Computed values

Compound, System, Functional, Remark, Highest-frequency Γ mode without LO–TO splitting [cm-1]
beta-SiZr, uniaxial [010] strain of +2.4%, AM05, without LO-TO splitting, 415